{"compound": "WNb6CN6", "space_group": "P3m1", "method": "DFT (PBEsol)", "E_form [eV/atom]": -1.14}
{"compound": "CaSr2BaS4", "space_group": "Cmmm", "method": "DD-RSH-CAM", "computed energy band gap [eV]": 3.86}
{"compound": "Zr3Ba2O8", "space_group": "C2/m", "system": "substitutional Lu impurity at the Zr site (Lu_Zr) (site 1 of 2), 1/6 substitution", "method": "DFT (r2SCAN)", "total spin magnetic moment of the cell [Bohr magnetons]": 1, "largest local spin magnetic moment μ_spin [Bohr magnetons]": 0.140}
{"compound": "InZnSc6", "space_group": "P4/mmm", "system": "neutral In-site vacancy (V_In), 32-site supercell", "method": "hybrid DFT (HSE06)", "density of states within about 0.4 eV of the Fermi energy [states/eV per atom]": 1.075}
{"compound": "Mg3GaAlN4", "space_group": "Cc", "system": "neutral Mg vacancy (site 1 of 3), 36-atom cell, from the pure elements", "method": "BEEF-vdW", "remark": "doubtful: it includes the strain energy of another functional's geometry", "ΔEf [eV]": 3.34}
{"compound": "MgY2GeO6", "space_group": "R-3", "system": "(11-20) surface, 8.1 Å film", "method": "hybrid DFT (HSE06)", "CBM depth below vacuum [eV]": 2.29}
{"compound": "stannite-type ZnCu2GeSe4", "system": "substitutional Sb impurity at the Zn site (Sb_Zn), 1/4 substitution", "method": "DFT (r2SCAN)", "lattice parameter a [angstrom]": 5.690, "length of lattice vector c [angstrom]": 11.17, "mean distance between the dopant and its 4 nearest neighbours [angstrom]": 2.775, "volumetric strain based on volume per atom [%]": 3.740}
{"compound": "Ru5Sn7", "space_group": "I4mm", "system": "In substituting for Sn (site 3 of 3), 1 in 21", "method": "PET-OMAD-S (machine-learned potential)", "substitution energy [eV]": 0.46}
{"compound": "GaMgCa6", "space_group": "C2/m", "system": "substitutional Li impurity at the Ga site (Li_Ga), 1/4 substitution", "method": "DFT (PBEsol)", "remark": "doubtful", "substitution energy [eV]": 0.98}
{"compound": "ZrAgCsF6", "space_group": "P312", "system": "neutral native F interstitial (F_i), 27-atom simulation cell, with respect to the elemental phases", "method": "hybrid DFT (HSE06)", "ΔEf [eV]": -0.73}
{"compound": "CeCuOTe", "space_group": "P4/nmm", "method": "PBEsol+SOC", "magnetization M [Bohr magnetons per atom]": 0.24}
{"compound": "KAgF3", "space_group": "Pnma", "system": "(100) surface, 12.3 Å film", "method": "r²SCAN-L", "density of states within about 0.2 eV of the Fermi energy [states/eV per atom]": 0.251}